{"formula": "LaAgZnAs2", "sg": "P3m1", "case": "holes", "xc": "HSE06+SOC", "thermopower at 300 K for a doping level of 1e+18 cm⁻³ [uV/K]": 310, "thermopower at 300 K for a doping level of 1e+19 cm⁻³ [uV/K]": 152, "thermopower at 300 K for a doping level of 1e+20 cm⁻³ [uV/K]": 70, "thermopower at 300 K for a doping level of 1e+21 cm⁻³ [uV/K]": 38}
{"formula": "AgNO3", "sg": "Pbca, #61", "case": "CB electrons", "xc": "HSE06+SOC", "thermopower at 300 K for a doping level of 1e+18 cm⁻³ [uV/K]": -534, "thermopower at 300 K for a doping level of 1e+19 cm⁻³ [uV/K]": -338, "thermopower at 300 K for a doping level of 1e+20 cm⁻³ [uV/K]": -157, "thermopower at 300 K for a doping level of 1e+21 cm⁻³ [uV/K]": -49}
{"formula": "spinel MgGa2O4", "sg": "Fd-3m, #227", "case": "hole-type charge carriers", "xc": "HSE06+SOC", "thermopower at 300 K for a doping level of 1e+18 cm⁻³ [uV/K]": 804, "thermopower at 300 K for a doping level of 1e+19 cm⁻³ [uV/K]": 606, "thermopower at 300 K for a doping level of 1e+20 cm⁻³ [uV/K]": 412, "thermopower at 300 K for a doping level of 1e+21 cm⁻³ [uV/K]": 239}
{"formula": "SrAlSi5O2N7", "sg": "P1, #1", "case": "hole-type charge carriers", "xc": "HSE06+SOC", "thermopower at 300 K for a doping level of 1e+18 cm⁻³ [uV/K]": 598, "thermopower at 300 K for a doping level of 1e+19 cm⁻³ [uV/K]": 401, "thermopower at 300 K for a doping level of 1e+20 cm⁻³ [uV/K]": 211, "thermopower at 300 K for a doping level of 1e+21 cm⁻³ [uV/K]": 69}
{"formula": "YCrO4F", "sg": "C2/m", "case": "holes", "xc": "r²SCAN+SOC", "remark": "The holes are so heavy that they may hop rather than move in bands, which the calculation assumes", "thermopower at 300 K for a doping level of 1e+18 cm⁻³ [uV/K]": 778, "thermopower at 300 K for a doping level of 1e+19 cm⁻³ [uV/K]": 579, "thermopower at 300 K for a doping level of 1e+20 cm⁻³ [uV/K]": 381, "thermopower at 300 K for a doping level of 1e+21 cm⁻³ [uV/K]": 183}
{"formula": "AlPSe2S2", "sg": "P222, #16", "case": "hole-type charge carriers", "xc": "r²SCAN+SOC", "thermopower at 300 K for a doping level of 1e+18 cm⁻³ [uV/K]": 562, "thermopower at 300 K for a doping level of 1e+19 cm⁻³ [uV/K]": 365, "thermopower at 300 K for a doping level of 1e+20 cm⁻³ [uV/K]": 181, "thermopower at 300 K for a doping level of 1e+21 cm⁻³ [uV/K]": 44}
{"formula": "Cu2ZnSiSe2S2", "sg": "Fmm2, #42", "case": "hole-type charge carriers", "xc": "r²SCAN+SOC", "thermopower at 300 K for a doping level of 1e+18 cm⁻³ [uV/K]": 538, "thermopower at 300 K for a doping level of 1e+19 cm⁻³ [uV/K]": 344, "thermopower at 300 K for a doping level of 1e+20 cm⁻³ [uV/K]": 182, "thermopower at 300 K for a doping level of 1e+21 cm⁻³ [uV/K]": 89}
{"formula": "LiSbO3", "sg": "Pnna, #52", "case": "CB electrons", "xc": "HSE06+SOC", "thermopower at 300 K for a doping level of 1e+18 cm⁻³ [uV/K]": -385, "thermopower at 300 K for a doping level of 1e+19 cm⁻³ [uV/K]": -196, "thermopower at 300 K for a doping level of 1e+20 cm⁻³ [uV/K]": -61}